DFT results

With r2SCAN+rVV10 with HSE06 band edges, we obtain for the W(110)–K-terminated KMgF$_{3}$(001) interface an electron barrier of 5.75 eV. Calculations on the a-Al$_{2}$O$_{3}$/crystalline Nb$_{3}$Hf interface, with 2 interfacial O atoms per nm² with r2SCAN with HSE06 band edges (remark: a learned potential made the glass; doubtful) yield a hole barrier of 4.463 eV. With r2SCAN+rVV10, we obtain for the rhombohedral Ba$_{2}$PCl(10$\bar{1}$4)/cubic Mg$_{3}$NF$_{3}$(100) interface a work of separation of 0.59 J/m², a shortest distance across of 2.67 Å and an interface dipole of 0.19 eV. Calculations on the InGaP$_{2}$(110)–LuSi interface with DFT (r2SCAN) yield an interface energy of -0.13 J/m². Calculations on the SiGe(001)–Sc$_{3}$In interface with DFT (r2SCAN) yield an interface energy of -1.23 J/m². With r2SCAN+rVV10, we obtain for Fm-3m LaS(100) on Fd-3m MgAl2O4(100) a shortest distance across of 2.38 Å. Calculations on a monoclinic Y$_{2}$MoO$_{6}$(100)/rhombohedral NaErS$_{2}$(10$\bar{1}$4) junction with r2SCAN+rVV10 with HSE06 band edges (remark: 4f levels left out) yield a valence offset (film less substrate) of -1.47 eV and a conduction offset (film less substrate) of -1.28 eV. Calculations on the tetragonal MnIr(101)/high-temperature BaGeO$_{3}$(001) interface with r2SCAN+rVV10 with HSE06 band edges (remark: this method failed a lab check: a barrier's change between two metals on one substrate) yield an electron barrier of 0.34 eV and a hole barrier of 5.16 eV. Calculations on the tetragonal BaTiO$_{3}$(100)/half-Heusler NbFeSb(110) interface with r2SCAN+rVV10 yield a work of separation of 1.70 J/m², a shortest distance across of 1.97 Å and an interface dipole of 0.10 eV. Calculations on the body-centered cubic Nb(110)/monoclinic InGa$_{3}$N$_{4}$(010) [wurtzite (11-20)] interface with r2SCAN+rVV10 with HSE06 band edges (remark: this method failed a lab check: a barrier's change between two metals on one substrate) yield an electron barrier of 0.00 eV and a hole barrier of 2.18 eV. With DFT (r2SCAN), we obtain for the c-BN(001)–YAs interface an interface energy of 4.39 J/m². With r2SCAN+rVV10, we obtain for the Ir(111)–GaPO$_{4}$(01$\bar{1}$2) interface a spacing of 2.09 Å. With r2SCAN+rVV10, we obtain for the NiAl(110)–baddeleyite-structured ZrO$_{2}$($\bar{1}$11) interface a spacing of 1.60 Å. With r2SCAN with HSE06 band edges, we obtain for the a-ZrO$_{2}$/crystalline Ti$_{3}$MoN$_{4}$ interface (remark: a learned potential made the glass; doubtful) a hole barrier of 4.185 eV. With r2SCAN+rVV10, we obtain for I4/mmm Bi2O2Se(103) on I4/mmm Cs2HgO2(101) a work of separation of 0.62 J/m², a shortest distance across of 2.20 Å and an interface dipole of 3.16 eV. With r2SCAN+rVV10, we obtain for I4/mmm MoSi2(001) on Cmce Ga(001) a work of separation of 1.93 J/m², a shortest distance across of 2.43 Å and a contact potential of 0.40 eV. Calculations on a cubic InSb(100)/tetragonal InGaSb$_{2}$(001) [zincblende (100)] junction, coincidence cell 4 with hybrid DFT (HSE06) (remark: not checked against measurements) yield a valence offset (film less substrate) of -0.09 eV and a conduction offset (film less substrate) of -0.12 eV. Calculations on the tetragonal MgF$_{2}$(100)/α-W(110) interface with r2SCAN+rVV10 (remark: this method missed its lab check) yield a static permittivity of the film's bulk crystal along the normal of 5.29 and an electronic permittivity of the film's bulk crystal along the normal of 1.96. With DFT (r2SCAN), we obtain for the ZnO(000$\bar{1}$)–ZrIr$_{2}$ interface an interface energy of -1.86 J/m². With HSE06 with spin–orbit coupling, we obtain for the GeSn (3.125% Sn)–AlGaAs (31.25% Al) heterointerface on a (110) Ge substrate (remark: this method failed a lab check: barrier for electrons) an electron barrier from the first layer into the second of 0.280 eV. Calculations on largely disordered MgZn on amorphous ZrO2 with 2 O/nm² between them with DFT (r2SCAN) (remark: a learned potential made the glass) yield a work function of the parted electrode of 3.910 eV and a unrelaxed work of separation of 3.287 J/m². With r2SCAN+rVV10 with HSE06 band edges, we obtain for a cubic SrZrO$_{3}$(100)/cubic ZnGa$_{2}$O$_{4}$(100) junction a valence offset (film less substrate) of 1.64 eV and a conduction offset (film less substrate) of 2.07 eV. With r2SCAN+rVV10 with HSE06 band edges, we obtain for SnS on PbFI (remark: this method failed a lab check: barrier for holes) a hole barrier from the lower sheet into the upper of -1.910 eV. With r2SCAN+rVV10, we obtain for the D03 Fe$_{3}$Si(110)/tetragonal AgIn$_{5}$Se$_{8}$(001) interface (remark: this method failed a lab check: work of separation) a work of separation of 1.44 J/m². With DFT (r2SCAN), we obtain for the 6H-SiC(000$\bar{1}$)–TaB$_{2}$ interface an interface energy of 1.39 J/m². Calculations on the Si(111)–WB interface with DFT (r2SCAN) yield an interface energy of 1.75 J/m². Calculations on Cu(111) on MgF2(110) (rutile structure) with r2SCAN+rVV10 with HSE06 band edges yield an electron barrier of 3.00 eV. With HSE06 with spin–orbit coupling, we obtain for Hg0.625Mg0.375Se/Hg0.1875Mg0.8125S0.0625Se0.9375 on InP(001) an electron barrier from the first layer into the second of 0.908 eV, a hole barrier from the first layer into the second of 0.652 eV, a computed first layer's gap of 0.893 eV and a computed second layer's gap of 2.453 eV. With r2SCAN with HSE06 band edges, we obtain for the a-HfO$_{2}$/In$_{3}$Tc interface (remark: a learned potential made the glass; doubtful) a hole barrier of 3.996 eV. Calculations on Pnnm NiSb2(010) on Fm-3m CeO2(110) with r2SCAN+rVV10 with HSE06 band edges (remark: this method failed a lab check: a barrier's change between two metals on one substrate) yield an electron barrier of 0.75 eV and a hole barrier of 2.73 eV. With DFT (r2SCAN), we obtain for the AlP(110)–AuIn$_{2}$ interface an interface energy of 0.97 J/m². With r2SCAN+rVV10, we obtain for the Al$_{3}$Sc(111)–MgWO$_{4}$(010) interface (remark: this method failed its lab check) a work of separation of 0.73 J/m², a work of adhesion (at most twice the metal's surface energy) of 0.73 J/m² and a contact angle of 121 degrees.